Calculated properties

compound & space group & system & method & remark & result \\
\hline
Cu interstitial in a-Y2O3 & - & charge 0 e, most stable site in each amorphous cell, cell-averaged & r²SCAN & this method missed its lab check; a learned potential made the glass; charge or spin leaves the guest in some cells & dNN of Cu 1.88 angstrom \\
extra copper atom in phosphosilicate glass with a 1:8 P-to-Si ratio & - & charge -1 e, most stable site in each amorphous cell, cell-averaged & r²SCAN & this method missed its lab check; the glass is a bond-switching model & dNN of Cu 1.83 angstrom \\
surplus Cu atom in BPSG with three B and two P atoms per 14 Si atoms & - & charge 0 e, most stable site in each amorphous cell, cell-averaged & r²SCAN & this method missed its lab check; the glass is a bond-switching model & dNN of Cu 1.89 angstrom \\
Ge & Fd-3m & interstitial Cu at the 90° Shockley partial, Burgers vector 1/6⟨112⟩, line along ⟨110⟩, glide plane (111), core structure: glide set, with the double-period reconstruction, one defect per 16.1 Å of line & r²SCAN & - & dNN(Cu), bulk, q = +1 2.45 angstrom; Löwdin atomic charge on Cu in the bulk (q = +1) 0.83 e \\
Cu interstitial in a-ZnSnO3 & - & charge +1 e, most stable site in each amorphous cell, cell-averaged & r²SCAN & this method missed its lab check; a learned potential made the glass & dNN of Cu 1.83 angstrom \\
Cu interstitial in a-HfAl2O5 & - & charge +2 e, most stable site in each amorphous cell, cell-averaged & r²SCAN & this method missed its lab check; a learned potential made the glass & dNN of Cu 1.94 angstrom \\
Cu interstitial in a-Nb2O5 & - & charge +2 e, most stable site in each amorphous cell, cell-averaged & r²SCAN & this method missed its lab check; a learned potential made the glass & dNN of Cu 1.94 angstrom \\
Cu interstitial in a-SiO2 & - & charge 0 e, most stable site in each amorphous cell, cell-averaged & r²SCAN & this method missed its lab check; a learned potential made the glass & dNN of Cu 1.92 angstrom \\
an extra Cu atom in amorphous Ga2O3 & - & charge +2, mean over cells' lowest sites & r²SCAN & this method missed its lab check; a learned potential made the glass & dNN of Cu 1.85 angstrom \\
nickel (Ni) & #225 & Cu_Ni at the 1/2⟨110⟩ edge dislocation, slip vector 1/2⟨110⟩ on (111), line sense along ⟨112⟩, one defect per 8.7 Å of dislocation length & RPBE & - & dNN(Cu) at the dislocation core 2.45 angstrom; Löwdin charge on Cu at the dislocation core 0.37 e; distance of the lowest-energy site from the dislocation core centre 3.0 angstrom; excess Voronoi volume of its most stable site in the clean dislocation core 6.4 % \\
Cu interstitial in a-AlN & - & charge -1 e, most stable site in each amorphous cell, cell-averaged & r²SCAN & this method missed its lab check; a learned potential made the glass & dNN of Cu 1.99 angstrom \\